Relaxed structures from a DFT study of an In dangling bond (backed by two P and one O) near the interface of Al2O3 on In-terminated InP(001)

They can include metastable forms and reference structures, such as a clean host or a free molecule. Learned potentials proposed many of the starting structures, and made any amorphous part.

A reaction's end (Al58H3In56O99P48, net moment 1 μB), relaxed in r2SCAN:
264
Lattice="11.8136 0 0 0 11.8136 0 0.3338 0.4991 31.6408" pbc="T T T"
In 6.47 5.722 0.006
In 0.517 0.135 0.083
In 8.994 3.053 0.148
O 7.897 10.852 0.112
In 2.771 3.312 0.223
In 11.508 6.301 0.17
In 6.068 0.045 0.423
In 8.932 9.235 0.915
In 2.946 9.089 1.009
P 4.521 4.77 1.531
P 7.409 1.788 1.691
P 10.286 4.654 1.691
P 1.546 1.728 1.819
P 1.356 7.416 1.839
P 7.313 7.499 1.759
P 10.649 10.793 1.856
P 4.552 10.654 2.036
In 5.891 3.29 3.129
In 8.963 0.321 3.192
In 11.82 3.209 3.182
In 3.063 6.078 3.208
In 8.844 6.104 3.245
In 0.047 9.121 3.307
In 2.973 0.344 3.383
In 5.976 9.002 3.362
P 4.537 1.8 4.729
P 10.36 1.792 4.736
P 1.541 4.634 4.674
P 7.371 4.657 4.723
P 10.355 7.597 4.698
P 7.501 10.586 4.668
P 4.414 7.597 4.767
P 1.546 10.575 4.781
In 0.067 6.14 6.147
In 5.995 0.243 6.151
In 11.834 0.266 6.18
In 2.998 3.203 6.207
In 8.872 3.222 6.213
In 5.935 6.142 6.217
In 8.921 9.103 6.188
In 2.997 9.113 6.259
P 10.383 4.698 7.648
P 1.515 1.724 7.664
P 7.423 1.717 7.676
P 4.457 4.678 7.688
P 1.499 7.62 7.672
P 7.419 7.646 7.658
P 4.503 10.61 7.659
P 10.377 10.589 7.661
In 8.905 0.245 9.145
In 2.998 0.25 9.137
In 5.945 3.201 9.146
In 11.842 3.205 9.129
In 2.98 6.155 9.147
In 8.912 6.177 9.126
In 5.947 9.118 9.145
In 11.84 9.108 9.139
P 4.459 1.739 10.616
P 10.381 1.723 10.614
P 1.478 4.703 10.61
P 7.436 4.695 10.595
P 4.472 7.621 10.607
P 10.375 7.636 10.63
P 1.496 10.595 10.602
P 7.424 10.588 10.618
In 2.946 9.075 12.039
In 11.838 0.241 12.117
In 5.969 0.284 12.079
In 2.955 3.222 12.056
In 8.918 3.23 12.068
In 5.969 6.163 12.093
In 11.835 6.16 12.131
In 8.888 9.106 12.093
P 4.44 10.568 13.44
P 4.448 4.681 13.527
P 1.47 1.794 13.556
P 7.45 1.782 13.552
P 10.373 4.661 13.617
P 7.465 7.606 13.6
P 1.488 7.659 13.604
P 10.332 10.577 13.591
In 3.001 0.265 14.878
In 5.98 9.207 14.922
In 5.871 3.177 15.005
In 2.966 6.122 15.014
In 8.911 0.311 15.056
In 8.925 6.113 15.135
In 11.722 9.036 15.102
In 11.842 3.227 15.152
P 1.368 10.759 16.342
P 4.612 1.472 16.428
P 4.553 7.642 16.378
P 7.271 10.772 16.456
P 7.31 4.649 16.577
P 1.561 4.708 16.591
P 10.424 1.671 16.677
P 10.461 7.446 16.736
In 2.91 9.141 17.43
In 8.797 9.127 17.534
In 3.035 2.938 17.637
In 8.564 2.858 17.907
In 6.176 6.509 17.942
In 0.348 0.403 18.207
In 5.987 0.29 18.438
In 0.387 6.155 18.433
O 1.484 7.917 18.366
O 7.279 8.095 18.61
O 1.513 2.017 18.79
O 7.734 1.373 19.146
O 4.428 3.276 19.164
O 2.609 10.147 19.312
O 8.586 10.229 19.376
O 8.995 4.35 19.508
H 8.348 5.071 19.464
O 3.441 5.995 19.648
Al 1.275 8.958 19.75
O 4.281 0.639 19.778
O 5.573 10.182 19.831
O 0.692 4.584 19.917
Al 7.105 9.281 19.925
Al 4.616 4.79 19.979
O 6.124 5.77 19.97
O 11.378 9.316 19.988
O 11.535 11.755 20.128
Al 1.112 2.908 20.241
Al 10.073 10.639 20.327
Al 3.928 10.799 20.326
H 8.798 3.869 20.413
Al 4.339 2.187 20.739
O 11.709 6.943 20.652
Al 7.935 1.391 20.954
O 11.405 2.446 21.021
O 6.237 2.188 21.137
Al 3.079 6.785 21.124
O 2.249 8.301 21.097
O 2.579 2.902 21.241
O 9.504 0.436 21.338
Al 0.426 5.489 21.395
O 7.14 8.214 21.39
Al 6.178 6.703 21.54
Al 10.932 8.328 21.511
O 8.593 3.062 21.622
O 4.715 4.011 21.59
O 9.542 9.548 21.633
Al 11.366 0.762 21.798
O 3.157 10.618 22.001
O 2.101 5.625 22.118
O 4.52 6.892 22.139
O 7.274 11.935 22.134
Al 10.301 3.231 22.186
Al 6.5 3.686 22.169
O 4.254 1.151 22.356
O 10.912 4.877 22.418
O 1.223 0.878 22.565
Al 3.02 4.052 22.601
O 6.875 5.418 22.563
O 9.823 7.37 22.639
Al 2.134 9.225 22.627
Al 8.437 8.56 22.692
O 0.314 9.045 22.682
Al 5.926 1.032 22.827
Al 8.93 11.497 23.012
Al 2.834 12.101 23.011
O 10.82 11.453 23.223
O 10.967 2.28 23.489
O 6.468 2.649 23.583
Al 10.209 6.011 23.661
O 1.577 3.703 23.773
O 2.855 8.076 23.794
O 4.126 4.715 23.87
O 8.503 9.972 23.875
Al 1.019 2.005 23.984
Al 3.784 6.536 23.973
O 7.57 7.689 24.029
Al 11.748 10.208 23.991
O 8.786 1.112 24.146
O 1.763 10.314 24.246
Al 7.183 6.002 24.264
O 8.89 5.173 24.448
O 6.116 0.405 24.588
O 2.762 1.21 24.555
O 11.685 6.343 24.606
Al 7.285 1.715 24.816
Al 1.141 5.078 24.885
O 5.279 6.812 24.869
Al 10.252 1.615 25.119
Al 8.138 8.941 25.302
Al 2.374 8.952 25.261
O 12.039 1.393 25.436
Al 4.992 4.548 25.406
O 6.737 4.74 25.426
O 2.585 5.921 25.388
O 10.964 9.548 25.419
O 6.327 9.546 25.585
O 9.412 7.572 25.76
Al 8.471 4.114 25.909
Al 11.334 7.75 25.886
O 10.168 3.302 25.99
Al 3.664 1.378 26.077
O 4.577 2.95 26.137
Al 5.38 8.143 26.059
Al 6.051 11.219 26.064
O 7.779 2.484 26.259
O 1.216 8.296 26.391
O 3.704 8.725 26.373
O 9.693 0.448 26.492
O 1.012 4.255 26.465
O 4.537 11.789 26.743
O 8.558 9.71 26.904
Al 10.239 10.504 26.895
Al 0.734 0.95 27.021
O 4.474 5.309 27.025
Al 2.595 5.062 27.16
O 11.071 6.517 27.206
Al 9.306 6.631 27.248
O 6.541 7.437 27.247
O 2.371 1.424 27.323
Al 11.381 3.569 27.256
O 12.042 11.149 27.251
O 8.622 5.035 27.445
O 6.91 12.069 27.405
Al 8.395 1.274 27.605
Al 2.575 8.064 27.762
Al 4.798 3.623 27.905
O 11.514 1.973 28.057
O 1.904 6.403 28.117
Al 5.537 6.313 28.278
Al 7.634 8.848 28.262
O 3.058 3.774 28.387
O 10.787 9.411 28.425
Al 5.367 12.134 28.536
O 4.875 2.046 28.621
Al 12.064 6.116 28.571
O 4.134 7.524 28.555
O 6.059 9.678 28.612
O 6.141 4.611 28.654
O 8.822 7.464 28.667
O 8.545 2.666 28.77
O 11.65 4.413 28.831
Al 0.39 10.344 28.787
Al 7.871 4.247 28.919
O 1.984 9.502 28.865
Al 3.056 1.902 28.956
O 9.204 12.112 29.039
O 3.672 11.927 29.343
Al 10.652 1.206 29.435
Al 5.156 8.547 29.573
Al 9.992 8.39 29.687
O 11.453 7.103 29.812
O 8.451 9.533 29.77
O 6.12 7.093 29.925
O 11.785 11.693 29.908
Al 3.006 10.487 29.98
Al 8.037 11.203 30.003
O 6.436 12.011 30.015
O 1.728 2.139 30.151
Al 0.561 3.484 30.187
O 8.125 4.841 30.613
O 10.907 2.472 30.736
O 4.162 9.363 30.721
H 4.281 2.974 30.874
O 1.282 4.739 31.191
O 10.371 8.45 31.434
O 2.103 10.827 31.439

A reaction's end (Al58H3In56O99P48, net moment 1 μB), relaxed in r2SCAN:
264
Lattice="11.8136 0 0 0 11.8136 0 0.3338 0.4991 31.6408" pbc="T T T"
In 6.466 5.713 0.002
In 0.516 0.137 0.067
In 8.997 3.048 0.141
O 7.897 10.852 0.105
In 2.766 3.307 0.216
In 11.512 6.296 0.161
In 6.07 0.045 0.419
In 8.932 9.234 0.9
In 2.947 9.089 1.004
P 4.521 4.764 1.537
P 7.414 1.785 1.694
P 10.291 4.65 1.69
P 1.547 1.723 1.82
P 1.36 7.413 1.839
P 7.319 7.495 1.759
P 10.649 10.791 1.849
P 4.557 10.651 2.037
In 5.899 3.289 3.131
In 8.97 0.319 3.192
In 11.827 3.21 3.182
In 3.07 6.081 3.21
In 8.853 6.103 3.244
In 0.053 9.123 3.301
In 2.979 0.343 3.383
In 5.984 9.001 3.363
P 4.545 1.797 4.735
P 10.368 1.79 4.742
P 1.549 4.636 4.682
P 7.38 4.655 4.729
P 10.366 7.6 4.701
P 7.509 10.587 4.676
P 4.423 7.597 4.774
P 1.552 10.573 4.786
In 6.007 0.246 6.16
In 11.844 0.268 6.186
In 3.011 3.206 6.211
In 8.882 3.222 6.219
In 0.082 6.15 6.153
In 5.946 6.141 6.222
In 8.935 9.106 6.192
In 3.006 9.114 6.264
P 1.528 1.727 7.672
P 7.436 1.72 7.693
P 4.471 4.677 7.702
P 10.392 4.709 7.652
P 1.518 7.62 7.693
P 7.434 7.646 7.664
P 4.515 10.608 7.67
P 10.391 10.589 7.676
In 3.014 0.255 9.143
In 11.859 3.225 9.124
In 8.925 6.182 9.139
In 5.963 9.115 9.149
In 8.919 0.245 9.161
In 5.96 3.206 9.165
In 3.003 6.154 9.169
In 11.856 9.111 9.155
P 4.473 1.738 10.633
P 10.396 1.751 10.609
P 1.492 4.706 10.63
P 7.45 4.706 10.62
P 4.513 7.611 10.631
P 10.39 7.636 10.648
P 1.521 10.598 10.617
P 7.433 10.581 10.632
In 2.976 9.069 12.048
In 5.982 0.278 12.094
In 11.872 0.284 12.097
In 2.977 3.229 12.073
In 8.935 3.238 12.085
In 6.002 6.165 12.146
In 8.905 9.108 12.11
In 11.855 6.17 12.154
P 4.469 10.551 13.466
P 10.33 10.655 13.536
P 1.504 1.794 13.58
P 7.45 1.793 13.555
P 4.465 4.675 13.561
P 10.401 4.657 13.645
P 1.51 7.669 13.613
P 7.519 7.6 13.666
In 3.014 0.237 14.9
In 8.928 0.344 15.05
In 5.87 3.145 15.043
In 2.979 6.128 15.031
In 11.697 9.1 15.049
In 5.992 9.188 14.971
In 11.859 3.206 15.184
In 8.874 5.983 15.184
P 4.624 1.431 16.45
P 4.57 7.613 16.412
P 1.373 10.76 16.354
P 7.309 10.79 16.458
P 7.283 4.545 16.642
P 1.582 4.697 16.6
P 10.422 1.663 16.679
P 10.065 7 17.263
In 2.882 9.094 17.422
In 8.778 9.126 17.576
In 3.05 2.916 17.66
In 6.221 6.46 17.975
In 8.731 2.936 18.081
In 0.339 0.405 18.215
H 9.199 6.328 18.171
O 1.426 7.893 18.341
In 6.002 0.325 18.482
In 0.425 6.076 18.502
O 7.167 8.161 18.589
O 1.512 2.011 18.791
O 7.747 1.374 19.153
O 4.434 3.279 19.167
O 9.671 4.271 19.33
O 2.604 10.109 19.296
O 8.572 10.228 19.398
O 4.241 0.657 19.748
O 3.425 5.981 19.66
Al 1.255 8.926 19.743
O 5.574 10.256 19.828
H 9.004 4.721 19.861
Al 7.072 9.301 19.944
O 0.785 4.58 19.958
Al 4.61 4.782 20.006
O 6.102 5.773 19.98
O 11.361 9.298 19.986
O 11.52 11.746 20.126
Al 1.119 2.885 20.257
Al 10.067 10.636 20.344
Al 3.897 10.819 20.312
O 11.726 6.923 20.667
Al 4.339 2.186 20.759
Al 7.924 1.387 20.967
O 11.402 2.431 20.994
O 6.207 2.128 21.132
Al 3.078 6.774 21.138
O 2.239 8.283 21.088
O 9.494 0.436 21.343
O 2.587 2.882 21.256
Al 0.436 5.47 21.429
O 7.123 8.218 21.39
Al 6.18 6.687 21.549
Al 10.923 8.309 21.512
O 4.735 3.985 21.598
O 9.538 9.538 21.641
O 8.48 3.037 21.699
Al 11.338 0.782 21.82
O 3.126 10.608 21.978
Al 10.226 3.236 22.081
Al 6.643 3.638 22.137
O 4.521 6.885 22.145
O 7.266 11.908 22.139
O 2.112 5.624 22.151
O 4.238 1.106 22.351
O 10.891 4.859 22.402
O 1.207 0.868 22.558
Al 3.041 4.04 22.605
O 6.888 5.407 22.562
O 9.809 7.353 22.629
Al 2.121 9.212 22.615
Al 8.428 8.552 22.694
O 0.305 9.033 22.68
Al 5.911 1.018 22.819
Al 8.911 11.488 23.018
Al 2.811 12.08 23.016
O 10.803 11.445 23.229
O 10.926 2.268 23.418
O 6.437 2.637 23.58
Al 10.198 5.988 23.645
O 1.565 3.701 23.763
O 2.848 8.073 23.787
O 4.115 4.709 23.884
O 8.495 9.961 23.878
Al 0.993 2.014 23.952
Al 3.775 6.527 23.975
O 7.56 7.683 24.03
Al 11.738 10.202 23.983
O 8.76 1.094 24.153
O 1.758 10.314 24.233
Al 7.175 5.993 24.259
O 2.748 1.203 24.55
O 8.881 5.175 24.455
O 6.096 0.396 24.59
O 11.672 6.335 24.591
Al 7.261 1.712 24.812
Al 1.133 5.075 24.875
O 5.271 6.812 24.867
Al 10.233 1.618 25.084
Al 2.366 8.95 25.251
Al 8.128 8.933 25.303
O 12.018 1.41 25.407
Al 4.994 4.521 25.399
O 6.732 4.735 25.429
O 2.57 5.924 25.389
O 10.958 9.541 25.413
O 6.32 9.54 25.591
O 9.402 7.573 25.763
Al 8.462 4.108 25.903
Al 11.323 7.743 25.874
O 10.158 3.298 25.971
Al 3.654 1.366 26.066
O 4.575 2.932 26.139
Al 5.372 8.137 26.056
Al 6.042 11.214 26.064
O 7.767 2.479 26.256
O 1.208 8.292 26.381
O 3.696 8.724 26.367
O 9.691 0.448 26.484
O 1.001 4.253 26.456
O 4.529 11.783 26.749
O 8.552 9.709 26.905
Al 10.231 10.503 26.883
Al 0.718 0.954 26.991
O 4.468 5.296 27.017
Al 2.587 5.059 27.147
Al 11.369 3.568 27.241
O 11.064 6.51 27.196
Al 9.299 6.625 27.244
O 6.536 7.432 27.248
O 12.037 11.151 27.232
O 2.357 1.416 27.311
O 8.62 5.027 27.444
O 6.903 12.065 27.408
Al 8.391 1.268 27.592
Al 2.568 8.06 27.751
Al 4.788 3.616 27.902
O 11.51 1.973 28.044
O 1.899 6.399 28.111
Al 5.531 6.303 28.27
Al 7.634 8.842 28.261
O 3.045 3.767 28.378
O 10.786 9.411 28.418
O 4.129 7.519 28.545
Al 5.358 12.134 28.534
O 4.863 2.044 28.629
Al 12.059 6.112 28.559
O 6.062 9.67 28.623
O 6.136 4.602 28.65
O 8.821 7.459 28.666
O 8.548 2.658 28.767
O 11.643 4.41 28.822
Al 0.388 10.347 28.768
Al 3.043 1.894 28.941
Al 7.866 4.237 28.913
O 1.977 9.499 28.856
O 9.199 12.104 29.031
O 3.661 11.922 29.339
Al 10.645 1.205 29.42
Al 5.15 8.537 29.569
Al 9.995 8.387 29.679
O 11.452 7.096 29.805
O 8.453 9.527 29.773
O 6.107 7.079 29.926
O 11.785 11.695 29.895
Al 2.998 10.48 29.974
Al 8.03 11.198 29.993
O 6.428 12.009 30.015
O 1.728 2.139 30.152
Al 0.559 3.482 30.175
O 8.12 4.831 30.612
O 10.906 2.467 30.728
O 4.153 9.354 30.716
H 4.293 2.986 30.878
O 1.277 4.735 31.188
O 10.378 8.445 31.43
O 2.101 10.825 31.438

A reaction's end (Al58H3In56O99P48, net moment 1 μB), relaxed in r2SCAN:
264
Lattice="11.8136 0 0 0 11.8136 0 0.3338 0.4991 31.6408" pbc="T T T"
In 6.459 5.727 0.003
In 0.512 0.134 0.086
In 8.985 3.056 0.147
O 7.893 10.852 0.115
In 2.766 3.313 0.222
In 11.5 6.304 0.171
In 6.063 0.045 0.426
In 8.928 9.237 0.921
In 2.942 9.087 1.01
P 4.521 4.766 1.532
P 7.409 1.786 1.693
P 10.286 4.651 1.69
P 1.549 1.725 1.82
P 1.355 7.412 1.839
P 7.313 7.495 1.761
P 10.649 10.79 1.859
P 4.552 10.648 2.037
In 5.894 3.288 3.13
In 8.965 0.319 3.194
In 11.823 3.207 3.18
In 3.065 6.075 3.209
In 8.846 6.1 3.245
In 0.05 9.117 3.309
In 2.976 0.341 3.384
In 5.978 8.998 3.364
P 4.544 1.793 4.729
P 10.369 1.785 4.736
P 1.548 4.627 4.674
P 7.379 4.649 4.725
P 10.361 7.589 4.699
P 7.508 10.579 4.668
P 4.421 7.589 4.768
P 1.554 10.567 4.782
In 0.076 6.133 6.148
In 6.005 0.236 6.152
In 11.844 0.26 6.181
In 3.007 3.197 6.207
In 8.883 3.215 6.214
In 5.945 6.135 6.218
In 8.93 9.096 6.189
In 3.007 9.106 6.26
P 10.399 4.685 7.649
P 1.529 1.713 7.664
P 7.439 1.706 7.677
P 4.472 4.666 7.689
P 1.513 7.609 7.672
P 7.433 7.635 7.659
P 4.518 10.598 7.661
P 10.391 10.578 7.662
In 3.014 0.24 9.137
In 8.921 0.233 9.147
In 5.961 3.189 9.146
In 11.86 3.195 9.132
In 2.999 6.146 9.147
In 8.929 6.164 9.125
In 5.963 9.107 9.148
In 11.855 9.096 9.14
P 4.482 1.722 10.617
P 10.399 1.711 10.615
P 1.504 4.689 10.611
P 7.454 4.683 10.594
P 4.493 7.606 10.61
P 10.399 7.615 10.629
P 1.518 10.58 10.601
P 7.446 10.571 10.62
In 2.968 9.062 12.042
In 11.862 0.229 12.112
In 5.989 0.264 12.081
In 2.988 3.213 12.057
In 8.935 3.218 12.067
In 5.993 6.149 12.099
In 11.867 6.146 12.133
In 8.909 9.079 12.091
P 4.471 10.54 13.448
P 1.502 1.779 13.547
P 7.468 1.768 13.549
P 4.479 4.667 13.54
P 10.4 4.646 13.611
P 1.521 7.64 13.611
P 7.492 7.584 13.609
P 10.366 10.546 13.576
In 3.033 0.251 14.868
In 5.998 9.169 14.944
In 8.926 0.267 15.021
In 5.906 3.166 15.022
In 3.012 6.12 15.033
In 11.867 3.206 15.137
In 8.968 6.099 15.14
In 11.76 9.023 15.106
P 1.424 10.735 16.34
P 4.621 1.467 16.432
P 4.613 7.592 16.433
P 7.287 10.764 16.45
P 10.475 1.595 16.624
P 7.388 4.601 16.591
P 1.576 4.698 16.586
P 10.49 7.45 16.741
In 2.983 9.142 17.45
In 8.82 9.133 17.541
In 3.027 2.917 17.638
In 8.645 2.781 17.863
In 6.307 6.451 17.965
In 0.382 0.361 18.205
In 5.992 0.296 18.438
In 0.462 6.189 18.414
O 1.506 7.962 18.362
O 7.301 8.108 18.612
O 1.485 2.019 18.795
O 7.741 1.382 19.142
O 4.404 3.297 19.158
O 2.608 10.185 19.314
O 9.481 4.174 19.384
O 8.576 10.254 19.371
H 10.453 4.141 19.535
O 3.277 5.947 19.677
Al 1.276 8.999 19.744
O 4.278 0.662 19.778
O 5.568 10.201 19.823
O 0.502 4.542 19.901
Al 7.101 9.291 19.923
Al 4.532 4.813 19.983
O 6.002 5.825 19.968
O 11.372 9.329 19.978
O 11.522 11.768 20.129
Al 1.073 2.893 20.252
H 9.053 3.886 20.251
Al 10.06 10.65 20.324
Al 3.927 10.826 20.332
O 11.713 6.951 20.646
Al 4.334 2.215 20.733
Al 7.924 1.411 20.949
O 6.222 2.193 21.122
O 11.367 2.448 21.052
Al 3.01 6.791 21.145
O 2.234 8.333 21.098
O 2.544 2.933 21.227
O 9.489 0.448 21.342
Al 0.373 5.485 21.397
O 7.108 8.23 21.393
Al 6.133 6.721 21.537
Al 10.925 8.335 21.502
O 8.553 3.096 21.612
O 4.694 4.011 21.584
O 9.528 9.547 21.617
Al 11.346 0.761 21.804
O 3.151 10.639 22.009
Al 6.536 3.699 22.133
O 2.037 5.618 22.125
O 4.467 6.888 22.137
O 7.258 11.955 22.134
Al 10.249 3.228 22.226
O 4.232 1.187 22.353
O 10.864 4.88 22.421
O 1.204 0.894 22.567
Al 2.998 4.059 22.602
O 6.846 5.44 22.554
O 9.816 7.38 22.634
Al 2.118 9.247 22.633
Al 8.422 8.565 22.683
O 0.298 9.061 22.677
Al 5.908 1.06 22.815
Al 8.907 11.512 23.015
Al 2.821 12.126 23.007
O 10.801 11.461 23.226
O 10.944 2.294 23.519
O 6.463 2.672 23.565
Al 10.181 6.025 23.669
O 1.561 3.702 23.781
O 2.83 8.085 23.794
O 4.099 4.726 23.872
O 8.49 9.98 23.866
Al 0.997 2.01 23.995
Al 3.765 6.547 23.983
O 7.564 7.696 24.027
Al 11.727 10.214 23.992
O 8.768 1.122 24.152
Al 7.152 6.013 24.258
O 1.74 10.32 24.25
O 8.864 5.174 24.446
O 6.091 0.428 24.582
O 2.744 1.212 24.558
O 11.664 6.346 24.606
Al 7.264 1.735 24.808
Al 1.123 5.084 24.884
O 5.268 6.836 24.856
Al 10.232 1.621 25.136
Al 8.128 8.947 25.296
Al 2.353 8.96 25.263
O 12.022 1.393 25.446
Al 4.974 4.532 25.398
O 6.713 4.748 25.422
O 2.563 5.933 25.39
O 10.946 9.552 25.421
O 6.316 9.559 25.578
O 9.401 7.572 25.757
Al 8.449 4.122 25.91
Al 11.319 7.752 25.887
O 10.148 3.307 26.003
Al 3.649 1.373 26.078
O 4.565 2.942 26.134
Al 5.367 8.158 26.055
Al 6.038 11.233 26.054
O 7.758 2.492 26.258
O 1.199 8.3 26.395
O 3.688 8.731 26.371
O 9.675 0.451 26.498
O 0.996 4.259 26.465
O 4.523 11.786 26.742
O 8.546 9.711 26.901
Al 10.224 10.506 26.899
Al 0.721 0.95 27.029
O 4.459 5.306 27.014
Al 2.58 5.065 27.158
O 11.056 6.518 27.208
Al 9.291 6.635 27.247
O 6.526 7.444 27.241
O 2.359 1.421 27.327
Al 11.369 3.571 27.261
O 12.027 11.15 27.256
O 8.6 5.043 27.446
O 6.896 12.073 27.403
Al 8.377 1.28 27.607
Al 2.561 8.066 27.761
Al 4.784 3.622 27.902
O 11.503 1.974 28.062
O 1.89 6.404 28.118
Al 5.523 6.315 28.269
Al 7.62 8.852 28.26
O 3.045 3.774 28.383
O 10.773 9.412 28.426
O 4.121 7.524 28.549
Al 5.357 12.13 28.537
O 4.863 2.045 28.619
Al 12.05 6.118 28.572
O 6.043 9.681 28.609
O 6.123 4.614 28.651
O 8.807 7.468 28.665
O 8.523 2.67 28.771
O 11.639 4.414 28.835
Al 0.377 10.342 28.79
Al 7.852 4.252 28.919
O 1.971 9.502 28.866
Al 3.047 1.901 28.957
O 9.193 12.117 29.042
O 3.662 11.925 29.344
Al 10.644 1.204 29.44
Al 5.144 8.546 29.569
Al 9.977 8.391 29.687
O 11.439 7.103 29.813
O 8.437 9.536 29.768
O 6.109 7.094 29.919
O 11.775 11.691 29.913
Al 2.996 10.485 29.981
Al 8.029 11.205 30.006
O 6.427 12.011 30.017
O 1.718 2.137 30.152
Al 0.553 3.483 30.189
O 8.113 4.844 30.613
O 10.897 2.473 30.738
O 4.151 9.36 30.72
H 4.273 2.978 30.866
O 1.277 4.737 31.192
O 10.362 8.454 31.433
O 2.097 10.826 31.442
